Computed values

## cubic Ir2Sb (211) [Fd-3m]
PBE results
electron work function: 4.58 eV